the gas-phase DEA reaction PtF<sub>4</sub> + e⁻ → PtF<sub>3</sub>⁻ + F was studied in ωB97M-V//ωB97X-D3(BJ) (remark: not checked against measurements), where its thermochemical threshold energy at 0 K equals -1.00 eV.